Simulation summary

Al4Pt4Y3 (#71) by DFT-r2SCAN => imaginary dielectric function ε_2 (interband only) at 0.5 eV 84, imaginary dielectric function ε_2 (interband only) at 0.75 eV 55, imaginary dielectric function ε_2 (interband only) at 1 eV 34, imaginary dielectric function ε_2 (interband only) at 1.25 eV 29, imaginary dielectric function ε_2 (interband only) at 1.5 eV 25, imaginary dielectric function ε_2 (interband only) at 2 eV 15